We ran r²SCAN+U on FeLiO2 in Pna21, orthorhombic and found that its mass-specific isochoric heat capacity at 298 K is 0.777 J g⁻¹ K⁻¹.
When AgNa3O2 in Ibam, orthorhombic is calculated with DFT-r2SCAN, the mass-specific isochoric heat capacity at 298 K is 0.634 J g⁻¹ K⁻¹.
We ran r²SCAN+U on CrNa2Cl4 in P21/c, monoclinic and found that its mass-specific isochoric heat capacity at 298 K is 0.690 J g⁻¹ K⁻¹.
When LuAlO3 in Pnma is calculated with DFT-r2SCAN, the mass-specific isochoric heat capacity at 298 K is 0.359 J g⁻¹ K⁻¹.
When YVO3 in Pnma is calculated with r²SCAN+U, the mass-specific isochoric heat capacity at 298 K is 0.510 J g⁻¹ K⁻¹.
When triclinic WCuO4 in P-1, triclinic is calculated with DFT-r2SCAN, the mass-specific isochoric heat capacity at 298 K is 0.355 J g⁻¹ K⁻¹.
When In2Ag2SiS6 in Cc, monoclinic is calculated with DFT-r2SCAN, the mass-specific isochoric heat capacity at 298 K is 0.369 J g⁻¹ K⁻¹.
When Na2S2O7 in P-1, triclinic is calculated with DFT-r2SCAN, the mass-specific isochoric heat capacity at 298 K is 0.828 J g⁻¹ K⁻¹.
When CaSi2B2O8 in P-1, triclinic is calculated with DFT-r2SCAN, the mass-specific isochoric heat capacity at 298 K is 0.741 J g⁻¹ K⁻¹.
When InCuGeS4 in I-4, tetragonal is calculated with DFT-r2SCAN, the mass-specific isochoric heat capacity at 298 K is 0.414 J g⁻¹ K⁻¹.
When BaZn2O3 in Immm is calculated with DFT-r2SCAN, the mass-specific isochoric heat capacity at 298 K is 0.408 J g⁻¹ K⁻¹.
We ran DFT-r2SCAN on Cs2BeF4 in Pnma and found that its mass-specific isochoric heat capacity at 298 K is 0.413 J g⁻¹ K⁻¹.
When NaLiNiPO4F in P21/c, monoclinic is calculated with r²SCAN+U, the mass-specific isochoric heat capacity at 298 K is 0.794 J g⁻¹ K⁻¹.
We ran r²SCAN+rVV10 on ZrAgRbSeS2 in P21/m, monoclinic and found that its mass-specific isochoric heat capacity at 298 K is 0.330 J g⁻¹ K⁻¹.
We ran DFT-r2SCAN on CaSeO3 in P21/c, monoclinic and found that its mass-specific isochoric heat capacity at 298 K is 0.580 J g⁻¹ K⁻¹.
We ran DFT-r2SCAN on CuY2RbS4 in Cmcm, orthorhombic and found that its mass-specific isochoric heat capacity at 298 K is 0.408 J g⁻¹ K⁻¹.